Computed values

single Al atom adsorbed at the B step edge (triangular microfacet) of Re(0001) by transition-state theory on RPBE with r2SCAN+rVV10's prefactor (remark: the same calculation in r2SCAN+rVV10 missed its lab check on barriers; the prefactor is assumed, and may be tenfold off) -> interlayer mass-transport rate per path, exchange mechanism, downward, at 25 °C 0.0029 s⁻¹, interlayer mass-transport rate per path, exchange mechanism, downward, at 100 °C 3.2 s⁻¹, interlayer mass-transport rate per path, exchange mechanism, downward, at 250 °C 9200 s⁻¹, interlayer mass-transport rate per path, exchange mechanism, downward, at 400 °C 770000 s⁻¹
lone Ru adatom at an A step (square microfacet) of Ru(0001), with Al at every third step-edge site by transition-state theory on r2SCAN+rVV10 with PBEsol's prefactor (remark: this method missed its lab check on barriers; the slab's magnetism may be an artefact; the added element's arrangement is assumed; the prefactor is assumed, and may be tenfold off) -> interlayer mass-transport rate per path, exchange mechanism, downward, at 25 °C 250000 s⁻¹, interlayer mass-transport rate per path, exchange mechanism, downward, at 100 °C 6.7e+06 s⁻¹, interlayer mass-transport rate per path, exchange mechanism, downward, at 250 °C 2.9e+08 s⁻¹
a single W adatom at an A step (with a square microfacet) of Ir(111) by transition-state theory on RPBE with r2SCAN+rVV10's prefactor (remark: the same calculation in r2SCAN+rVV10 missed its lab check on barriers; the prefactor is assumed, and may be tenfold off) -> interlayer mass-transport rate per path, exchange mechanism, downward, at 25 °C 970 s⁻¹, interlayer mass-transport rate per path, exchange mechanism, downward, at 100 °C 79000 s⁻¹, interlayer mass-transport rate per path, exchange mechanism, downward, at 250 °C 1.2e+07 s⁻¹, interlayer mass-transport rate per path, exchange mechanism, downward, at 400 °C 1.9e+08 s⁻¹
single Pt adatom at an A step (with a square microfacet) of Co(0001) by transition-state theory on r2SCAN+rVV10 with RPBE's prefactor (remark: this method missed its lab check on barriers; the prefactor is assumed, and may be tenfold off; only a scale, as the barrier is under 3 kT) -> interlayer mass-transport rate per path, exchange mechanism, downward, at 25 °C 8.1e+11 s⁻¹, interlayer mass-transport rate per path, exchange mechanism, downward, at 100 °C 9.3e+11 s⁻¹, interlayer mass-transport rate per path, exchange mechanism, downward, at 250 °C 1.1e+12 s⁻¹, interlayer mass-transport rate per path, exchange mechanism, downward, at 400 °C 1.2e+12 s⁻¹
single Pt atom adsorbed at the B step edge (triangular microfacet) of Al(111) by transition-state theory on PBEsol with r2SCAN+rVV10's prefactor (remark: the same calculation in r2SCAN+rVV10 missed its lab check on barriers; the adatom is metastable, as it's lower once it enters or rearranges the surface; the prefactor is assumed, and may be tenfold off; only a scale, as the barrier is under 3 kT) -> interlayer mass-transport rate per path, exchange mechanism, downward, at 25 °C 6.3e+11 s⁻¹, interlayer mass-transport rate per path, exchange mechanism, downward, at 100 °C 8e+11 s⁻¹, interlayer mass-transport rate per path, exchange mechanism, downward, at 250 °C 1.1e+12 s⁻¹, interlayer mass-transport rate per path, exchange mechanism, downward, at 400 °C 1.3e+12 s⁻¹
single Ir adatom at an A step (with a square microfacet) of Ag(111) by transition-state theory on r2SCAN+rVV10 (remark: this method missed its lab check on barriers; the adatom is metastable, as it's lower once it enters or rearranges the surface; the prefactor is assumed, and may be tenfold off; only a scale, as the barrier is under 3 kT) -> interlayer mass-transport rate per path, exchange mechanism, downward, at 25 °C 3.5e+11 s⁻¹, interlayer mass-transport rate per path, exchange mechanism, downward, at 100 °C 4.6e+11 s⁻¹, interlayer mass-transport rate per path, exchange mechanism, downward, at 250 °C 6.3e+11 s⁻¹, interlayer mass-transport rate per path, exchange mechanism, downward, at 400 °C 7.5e+11 s⁻¹